DFT results

| Compound | Space group | Case | Functional | Remark | f_res,min from the phonon scattering phase shifts, sharp or broad resonance [THz] |
|---|---|---|---|---|---|
| GaInZnO₄ | R3m, #160 | Ti(In) defect, ordered structure, +1 charge state | r2SCAN + T-matrix | not checked against measurements; the defect's scattering is probably a little low; a charged defect's resonance can depend on the cell's size; the real, disordered material conducts heat much less well | 2.6 |